Simulation summary

SiO2 glass of ordinary density modelled by the bond-switching method, one NH3 molecule by rev-vdW-DF2 on r²SCAN+rVV10 geometries (remark: not checked against measurements; the glass is a bond-switching model; in some cells a lower path may be missing) => permeation energy barrier ΔE_perm (top of the easiest pathway through the glass, with the free gas as zero), median value for 5 cells 0.43 eV, median migration energy E_m of 5 model cells (deepest site to the peak of the lowest-barrier path across the glass) 1.12 eV
porous organosilicate glass (SiCOH) with a CH3:Si ratio of 2:3 (Si27C18O45H54 model), one Kr atom, bottleneck geometry for a single cell: centre to nearest atom of the empty glass 2.49 Å, shortest guest–glass separation Kr···H 2.95 Å by PBE0-D3(BJ) on r²SCAN+rVV10 geometries (remark: not checked against measurements; the glass is a bond-switching model) => permeation barrier (highest point on the lowest-barrier path through the glass, relative to the free gas) -0.12 eV, activation energy for diffusion, from the most stable site to the top of the easiest path through the glass 0.12 eV
hydrogenated amorphous silicon carbonitride (SiCN:H) with 39% H (modelled as Si36N22C28H54), one Ne atom, at one cell's bottleneck, centred 2.17 Å from the nearest atom of the undisturbed glass, closest contact Ne to H 2.28 Å by rev-vdW-DF2 on r²SCAN+rVV10 geometries (remark: not checked against measurements; the glass is a bond-switching model) => permeation barrier (highest point on the lowest-barrier path through the glass, relative to the free gas) 0.08 eV, activation energy for diffusion, from the most stable site to the top of the easiest path through the glass 0.18 eV
H-free amorphous silicon oxycarbide with 9 at.% C (Si42C10O64 model), one He atom, passing through a ring of 7 Si and 7 O at one periodic cell's bottleneck, centred 2.3 Å from the nearest atom of the undisturbed structure, closest contact 2.38 Å between He of the gas and O of the glass by r²SCAN on r²SCAN+rVV10 geometries (remark: not checked against measurements; the glass is a bond-switching model) => permeation barrier (highest point on the lowest-barrier path through the glass, relative to the free gas) 0.19 eV, activation energy for diffusion, from the most stable site to the top of the easiest path through the glass 0.19 eV
amorphous Si4O5N2, one Ar atom by PBE0-D3(BJ) on r²SCAN+rVV10 geometries (remark: not checked against measurements; a learned potential made the glass) => permeation energy barrier ΔE_perm (top of the easiest pathway through the glass, with the free gas as zero), median value for 5 cells 2.24 eV, median migration energy E_m of 5 model cells (deepest site to the peak of the lowest-barrier path across the glass) 2.48 eV
Si44N62H26 model of a-SiN:H with 20% hydrogen content, one Xe atom, at the bottleneck of one simulation cell, within a ring of 6 Si, 5 N and 1 H, centered 0.79 Å from the nearest atom of the unperturbed glass, shortest contact Xe···H 2.36 Å by rev-vdW-DF2 on r²SCAN+rVV10 geometries (remark: not checked against measurements; the glass is a bond-switching model; bonds of the glass change) => permeation barrier (highest point on the lowest-barrier path through the glass, relative to the free gas) 6.71 eV, activation energy for diffusion, from the most stable site to the top of the easiest path through the glass 7.19 eV
fluorine-doped silicate glass (SiOF) with 7 at% F (Si36F8O68 supercell), one Ne atom by rev-vdW-DF2 on r²SCAN+rVV10 geometries (remark: not checked against measurements; the glass is a bond-switching model; in some cells the top is approximate, as no saddle converged) => permeation energy barrier ΔE_perm (top of the easiest pathway through the glass, with the free gas as zero), median value for 5 cells 0.27 eV, median migration energy E_m of 5 model cells (deepest site to the peak of the lowest-barrier path across the glass) 0.37 eV
amorphous SiO2 containing one OH for every six silicon atoms (simulated as Si36O75H6), one triplet O2 molecule, at the bottleneck of one simulation cell, in a ring of 7 Si and 7 O, centered 2.12 Å from the nearest atom of the unperturbed glass, shortest contact O–H 2.20 Å by rev-vdW-DF2 on r²SCAN+rVV10 geometries (remark: not checked against measurements; the glass is a bond-switching model; the search can miss sites where the gas takes an electron or reacts) => permeation barrier (highest point on the lowest-barrier path through the glass, relative to the free gas) 1.12 eV, activation energy for diffusion, from the most stable site to the top of the easiest path through the glass 1.31 eV
amorphous SiOCN with 11 at.% H (Si40O40N18C10H14 model), one CO molecule, at one cell's bottleneck, in a ring of 11 Si, 1 C, 3 N and 7 O atoms, centred 2.24 Å from the nearest atom of the undisturbed glass, closest contact C to H 2.34 Å by r²SCAN+rVV10 (remark: not checked against measurements; the glass is a bond-switching model; for the intact gas, which may also react with the glass) => permeation barrier (highest point on the lowest-barrier path through the glass, relative to the free gas) 0.10 eV, activation energy for diffusion, from the most stable site to the top of the easiest path through the glass 0.46 eV, zero-point energy correction to the permeation barrier 0.04 eV
amorphous hydrogenated carbon (a-C:H) containing 36 at.% hydrogen (C96H54 model), one CO2 molecule, at the bottleneck of one cell, 17-membered C ring, centered 1.46 Å from the nearest atom of the unperturbed glass, shortest contact O–H 1.98 Å by rev-vdW-DF2 on r²SCAN+rVV10 geometries (remark: not checked against measurements; the glass is a bond-switching model; for the intact gas, which may also react with the glass) => permeation barrier (highest point on the lowest-barrier path through the glass, relative to the free gas) 1.96 eV, activation energy for diffusion, from the most stable site to the top of the easiest path through the glass 2.10 eV
hydrogenated amorphous silicon carbonitride (SiCN:H) with 21% H (modelled as Si46N32C26H28), one NO molecule by rev-vdW-DF2 on r²SCAN+rVV10 geometries (remark: not checked against measurements; the glass is a bond-switching model; the search can miss sites where the gas takes an electron or reacts; for the intact gas, which may also react with the glass; may be too low, as a cell with no path isn't counted; in some cells the gas reacts beyond the saddle) => permeation energy barrier ΔE_perm (top of the easiest pathway through the glass, with the free gas as zero), median value for 3 cells 0.93 eV, median migration energy E_m of 3 model cells (deepest site to the peak of the lowest-barrier path across the glass) 1.30 eV
amorphous Ta2O5, one H2 molecule, at one cell's bottleneck, in a ring of 5 Ta and 5 O atoms, centred 1.48 Å from the nearest atom of the undisturbed glass, closest contact H to O 2.12 Å by rev-vdW-DF2 on r²SCAN+rVV10 geometries (remark: not checked against measurements; a learned potential made the glass) => permeation barrier (highest point on the lowest-barrier path through the glass, relative to the free gas) 1.15 eV, activation energy for diffusion, from the most stable site to the top of the easiest path through the glass 1.18 eV
amorphous carbon-doped silicon oxide (SiCOH) with a methyl/Si molar ratio of unity (represented by Si22C22O33H66), one Xe atom, bottleneck geometry for a single cell: centre to nearest atom of the empty glass 0.87 Å, shortest guest–glass separation Xe···H 2.90 Å by r²SCAN on r²SCAN+rVV10 geometries (remark: not checked against measurements; the glass is a bond-switching model; a lower path may be missing) => permeation barrier (highest point on the lowest-barrier path through the glass, relative to the free gas) 0.81 eV, activation energy for diffusion, from the most stable site to the top of the easiest path through the glass 0.80 eV
a-Al2SiO5, one H2O molecule by r²SCAN+rVV10 (remark: not checked against measurements; a learned potential made the glass; for the intact gas, which may also react with the glass; in some cells a lower path may be missing, or one of the path's saddles is unconfirmed, so the barrier may be too low) => permeation energy barrier ΔE_perm (top of the easiest pathway through the glass, with the free gas as zero), median value for 5 cells 0.81 eV, E_top − E_gas for permeation, ZPE included (highest point of the easiest path through the glass above the free-gas level, 5-cell median) 0.93 eV, median migration energy E_m of 5 model cells (deepest site to the peak of the lowest-barrier path across the glass) 2.09 eV, activation energy for diffusion with ZPE correction (peak of the most favourable route through the glass, measured from the lowest-energy site, median across 5 cells) 2.09 eV
borophosphosilicate glass with three B and two P to 14 Si (modelled as Si28B6P4O75), one CO molecule, at one cell's bottleneck, centred 1.85 Å from the nearest atom of the undisturbed glass, closest contact C to O 2.43 Å by PBE0-D3(BJ) on r²SCAN+rVV10 geometries (remark: not checked against measurements; the glass is a bond-switching model; what the saddle joins is unconfirmed; the top is approximate, as no saddle converged) => permeation barrier (highest point on the lowest-barrier path through the glass, relative to the free gas) 1.39 eV, activation energy for diffusion, from the most stable site to the top of the easiest path through the glass 1.70 eV
Si30C10O55H30 model of organosilicate glass (SiCOH) with a methyl-to-silicon ratio of 1:3, one HCl molecule, one amorphous cell, at the diffusion path's bottleneck, nearest atom 1.48 Å from its center in the gas-free matrix, minimum penetrant–matrix distance H–H 1.78 Å by r²SCAN+rVV10 (remark: not checked against measurements; the glass is a bond-switching model; the top is approximate, as no saddle converged) => permeation barrier (highest point on the lowest-barrier path through the glass, relative to the free gas) -0.01 eV, activation energy for diffusion, from the most stable site to the top of the easiest path through the glass 0.44 eV, zero-point energy correction to the permeation barrier 0.03 eV
a-SiC:H with 42 at.% H (modeled as Si40C44H60), one He atom by PBE0-D3(BJ) on r²SCAN+rVV10 geometries (remark: not checked against measurements; the glass is a bond-switching model) => permeation energy barrier ΔE_perm (top of the easiest pathway through the glass, with the free gas as zero), median value for 5 cells 0.51 eV, median migration energy E_m of 5 model cells (deepest site to the peak of the lowest-barrier path across the glass) 0.54 eV